First-principles data

mBEEF gives neutral antisite Ta on the Sb sublattice in tetragonal Sb2 Ta1 Ti5 (P-4m2) (32-site supercell, all Δμ = 0 relative to the elemental phases) (remark: doubtful: it includes the strain energy of another functional's geometry) a defect formation enthalpy ΔH_f of 1.21 eV. r2SCAN predicts that a neutral In monovacancy (site 7 of 7) in monoclinic Al1 As5 In7 Sb3 (Pm) (32-site supercell, all Δμ = 0 relative to the elemental phases) has a defect formation enthalpy ΔH_f of 2.86 eV. PBEsol predicts that a neutral lattice vacancy in cubic Sr (strontium) (Im-3m) (32-site supercell, all Δμ = 0 relative to the elemental phases) has a defect formation enthalpy ΔH_f of 0.96 eV. rVV10 predicts that a neutral Te vacancy (3-fold site) in β-TeI (C2/m) (24-atom cell, I-rich) has a defect formation enthalpy ΔH_f of -0.12 eV. r2SCAN+SOC predicts that neutral antisite Si on the Ge sublattice (site 2 of 5) in orthorhombic C1 Ge5 Si4 (Imm2) (50-site supercell, all Δμ = 0 relative to the elemental phases) (remark: doubtful: it includes the strain energy of another functional's geometry) has a defect formation enthalpy ΔH_f of -0.08 eV. PET-OMat-S (machine-learned potential) gives a neutral Ti monovacancy in orthorhombic Al4 Co1 Ti1 (Amm2) (36-site supercell, all Δμ = 0 relative to the elemental phases) a defect formation enthalpy ΔH_f of 1.56 eV. PBEsol predicts that a neutral Ti monovacancy (site 3 of 4) in triclinic Sb2 Ti8 Zn1 (P-1) (33-site supercell, all Δμ = 0 relative to the elemental phases) (remark: doubtful: it relaxed to a cell whose proportions differ from the given one's by over 8%) has a defect formation enthalpy ΔH_f of 1.50 eV. WC gives a neutral Ba self-interstitial in tetragonal Ba2 Cu1 Ga7 (P4mm) (30-site supercell, all Δμ = 0 relative to the elemental phases) (remark: doubtful: it includes the strain energy of another functional's geometry) a defect formation enthalpy ΔH_f of 3.56 eV. r2SCAN predicts that a neutral O monovacancy (site 4 of 8) in triclinic Cd1 Mg4 O8 Zn3 (P1) (32-site supercell, all Δμ = 0 relative to the elemental phases) has a defect formation enthalpy ΔH_f of 3.51 eV. HSE06 predicts that a neutral La monovacancy in trigonal La2 Pd6 Zn1 (P-3m1) (27-site supercell, all Δμ = 0 relative to the elemental phases) (remark: doubtful: it includes the strain energy of another functional's geometry) has a defect formation enthalpy ΔH_f of 5.37 eV. r2SCAN+SOC gives neutral antisite Sc on the Ga sublattice in tetragonal Ga2 Ru2 Sc1 (P4/mbm) (30-site supercell, all Δμ = 0 relative to the elemental phases) (remark: doubtful: it includes the strain energy of another functional's geometry) a defect formation enthalpy ΔH_f of 0.54 eV. r2SCAN+D3(BJ)-ATM gives a neutral Li interstitial in tetragonal Mg1 O8 Zn7 (I-42m) (32-site supercell, all Δμ = 0 relative to the elemental phases) a defect formation enthalpy ΔH_f of -0.14 eV. r2SCAN predicts that a neutral Co monovacancy (11-fold site) in monoclinic As4 Co2 Pd2 Ti3 (Pm) (33-site supercell, all Δμ = 0 relative to the elemental phases) has a defect formation enthalpy ΔH_f of 0.46 eV. rev-vdW-DF2 predicts that neutral antisite Se on the S sublattice in monoclinic Hf1 S2 Se2 Ti1 (P2/m) (24-site supercell, all Δμ = 0 relative to the elemental phases) has a defect formation enthalpy ΔH_f of 0.49 eV. LDA predicts that a neutral B monovacancy (site 3 of 5) in rhombohedral As4 B5 Sb1 (R3m) (30-site supercell, all Δμ = 0 relative to the elemental phases) (remark: doubtful: it includes the strain energy of another functional's geometry) has a defect formation enthalpy ΔH_f of 2.33 eV. mBEEF gives a neutral Ga-on-Se antisite (site 2 of 4) in Ga8TeSe4S3 (P3m1) (48-atom cell, from the pure elements) (remark: doubtful: it includes the strain energy of another functional's geometry) a defect formation enthalpy ΔH_f of 3.22 eV. r2SCAN predicts that neutral antisite Cu on the Rh sublattice (site 1 of 2) in tetragonal Cu1 Rh3 (I4/mmm) (32-atom cell, Cu-rich growth conditions) has a defect formation enthalpy ΔH_f of 0.54 eV. r2SCAN+D3(BJ)-ATM predicts that a neutral As monovacancy (site 4 of 6) in monoclinic As6 Mo3 Nb1 (Cm) (30-site supercell, all Δμ = 0 relative to the elemental phases) has a defect formation enthalpy ΔH_f of 3.14 eV. r2SCAN predicts that a neutral Cu monovacancy (next to 3 Al and 9 Cu) in rhombohedral Ag2 Al2 Cu3 (R3m) (28-site supercell, all Δμ = 0 relative to the elemental phases) has a defect formation enthalpy ΔH_f of 1.08 eV. MACE-MPA-0+D3(BJ) (machine-learned potential) gives neutral antisite Zr on the Ti sublattice (site 2 of 2) in trigonal S10 Sn2 Ti2 Zr1 (P3m1) (45-site supercell, all Δμ = 0 relative to the elemental phases) a defect formation enthalpy ΔH_f of -0.97 eV. r2SCAN gives a neutral O monovacancy (site 4 of 4) in monoclinic O8 Ru3 Ti1 (P2/m) (48-site supercell, all Δμ = 0 relative to the elemental phases) a defect formation enthalpy ΔH_f of 4.04 eV. LDA gives a neutral Sb interstitial in Bi2InSb3Te9 (P3m1) (45-atom cell, from the pure elements) (remark: doubtful: it includes the strain energy of another functional's geometry) a defect formation enthalpy ΔH_f of 0.86 eV. SevenNet-l3i5 (machine-learned potential) gives a neutral Te vacancy (next to 2 Cd, 1 Hg and 1 Zn) in Cd3HgZn2Te6 (Pm) (24-atom cell, from the pure elements) a defect formation enthalpy ΔH_f of 1.75 eV. TM gives a neutral O interstitial in tetragonal K1 N2 Ta1 (I-42d) (32-site supercell, all Δμ = 0 relative to the elemental phases) (remark: doubtful: it includes the strain energy of another functional's geometry) a defect formation enthalpy ΔH_f of -0.93 eV.